Computed values

Formula	System	Theory	Remark	Result
reaction Si₃H₈* → SiH₃SiH₂SiH₂* + H* on Si-terminated NbSi₂(101̄2) precovered with 7.8 CH₃O per nm²	slab area 1.53 × 10⁻¹⁴ cm² per cell	harmonic transition-state theory on rev-vdW-DF2	this method missed its lab check on clean surfaces' barriers; the surface itself rearranges; an adsorbed state may be short-lived; it may split as it lands; the barrier may be too high, as the path starts above the reactants' lowest state; the layer rearranges into a higher form than its reference, and a lower one may exist	log10 of the rate constant of the forward reaction in s⁻¹ at 200 °C -8.8; log10 of the rate constant of the forward reaction in s⁻¹ at 300 °C -5.4; log10 of the rate constant of the forward reaction in s⁻¹ at 400 °C -3.0
cyclo[C(O)CCH₂CHCHCCHCH]_ads → cyclo[C(O)CCHCHCHCCHCH]_ads + H_ads at the rhodium (100) surface	-	harmonic transition-state theory on optB88-vdW//rev-vdW-DF2	the same calculation in rev-vdW-DF2 missed its lab check on barriers	log10 of the rate constant of the forward reaction in s⁻¹ at 200 °C 5.4; log10 of the rate constant of the forward reaction in s⁻¹ at 300 °C 6.8; log10 of the rate constant of the forward reaction in s⁻¹ at 400 °C 7.8; log10(k_rev/s⁻¹) at 300 °C, per site at unit coverages 5.0